Calculations on Pb₃Sn₂SeTe₄ (I4mm) (+1.2% [100] uniaxial strain) with PET-OMAD-S (machine-learned potential) yield a strain energy per atom of 0.459 meV per atom and a uniaxial tensile stress (negative in compression) of 0.393 GPa.

Calculations on ScInPbI6 (P312) with LDA yield an elastic modulus C13 of 14.33 GPa, an elastic modulus C33 of 23.23 GPa, an elastic modulus C44 of 7.91 GPa, a ν_VRH of 0.374, an isotropic aggregate VP of 2.288 km s⁻¹ and a transverse sound velocity vt of the polycrystalline aggregate of 1.026 km s⁻¹.

Calculations on the titanium palladium silicide TiPd₅Si₄ (P4/mmm) (lattice parameters set to TiRu₅Si₄ values) with r2SCAN+D3(BJ)-ATM yield a density of states within about 0.2 eV of the Fermi energy of 0.441 states/eV per atom, a spin polarisation near the Fermi level of 6.01 % and a largest local magnetic moment (spin contribution) of 0.726 μ_B.

With r2SCAN, we obtain for MoTi8 (I4/mmm) a volume of 17.0 Å³/atom.

With MACE-MPA-0 (machine-learned potential), we obtain for Li₂AgPS₄ (I4̄2m) a Hill-averaged shear modulus GH of 12.89 GPa, a VRH Young's modulus of 34.10 GPa, an elastic modulus C11 of 54.90 GPa, an elastic modulus C12 of 31.96 GPa, an elastic modulus C13 of 24.61 GPa and an elastic modulus C33 of 32.60 GPa.

Calculations on intermetallic Ag₅AuCu₂ (I4/mmm) with MACE-MPA-0 (machine-learned potential) yield a Hill-averaged shear modulus GH of 30.72 GPa, a VRH Young's modulus of 83.31 GPa, an elastic modulus C11 of 153.2 GPa, an elastic modulus C12 of 53.55 GPa, an elastic modulus C13 of 83.64 GPa and an elastic modulus C33 of 119.6 GPa.

Calculations on intermetallic Ag₄Zn₂InGa (Cmmm) (+0.75% [001] uniaxial strain) with PET-MAD-S 1.6 (machine-learned potential) yield a volume of 17.1 Å³/atom.

With MACE-MPA-0 (machine-learned potential), we obtain for MgZn₅S₄Se₂ (P3m1) an E_f of -0.85 eV per atom.

With HISS, we obtain for Ti₂CSi MAX phase (under biaxial strain of +0.5% in the (0001) plane) a calculated VBM–CBM gap of 0.00 eV.

Calculations on the hafnium tin oxide Hf₃SnO₈ (Immm) with r2SCAN (remark: without LO-TO splitting) yield a highest Γ-point phonon frequency of 792 cm^-1.

Calculations on Cs₂MgIBr₃ (Immm) with r2SCAN yield an E_f of -1.92 eV per atom.

With r2SCAN+D3(BJ), we obtain for Li₂Bi₂O₂SSe (P4mm) a crystal density of 7.125 g/cm3, a mean nearest-neighbor separation of 2.373 Å, a cell length a of 3.919 Å, a length of lattice vector c of 8.725 Å and a ⟨d⟩ from the Li site to its 8 NNs of 2.616 Å.

With HSE06, we obtain for the silver copper indium telluride AgCuIn₂Te₄ (I4̄2m) a calculated VBM–CBM gap of 0.68 eV.

Calculations on the calcium aluminum titanium oxide CaAl₂TiO₆ (R3) with evGW@r2SCAN yield a calculated smallest direct gap of 6.919 eV.

With HSE06, we obtain for MgSnO3 (Pnma) a calculated VBM–CBM gap of 4.05 eV. As measured, MgSnO3 (phase not stated) has an optical gap of 3.38 eV (film, direct allowed, spray-deposited from 1:1 Mg:Sn solution, annealed at 500 C, Tauc plot).

Calculations on inverse spinel Mg₂TiO₄ (Imma) with PET-OMAD-S (machine-learned potential) yield a volume of 10.7 Å³/atom.